Calculated properties

With r2SCAN, we obtain for a carbon atom occupying a silicon lattice site complexed with an aluminum atom occupying a silicon lattice site in β-Si3N4 (P6_3/m, no. 176) (charge state 0, C1 symmetry) an interatomic distance d_C–N from the defect C, averaged over 3 adjacent N atoms of 1.388 Å and a total spin magnetic moment of 1 μ_B.